Calculated properties

According to transition-state theory on ωB97M-V//r2SCAN+rVV10, pyrrole adsorbed on a-Si3N4 with an areal density of 4.3 per nm² for NH2 and 4.3 per nm² for NH (1.16 nm² periodic slab model) (remark: not checked against measurements; one patch of a glass that a learned potential made; the slab has a lower form) has an Ea(molecular desorption, 250 °C) in the Arrhenius rate law of 0.70 eV, a log10 of the molecular desorption rate constant in s⁻¹ at 150 °C of 7.9, a log10 of the molecular desorption rate constant in s⁻¹ at 250 °C of 9.5, a log10 of the molecular desorption rate constant in s⁻¹ at 350 °C of 10.5 and a log10 of the molecular desorption rate constant in s⁻¹ at 450 °C of 11.3.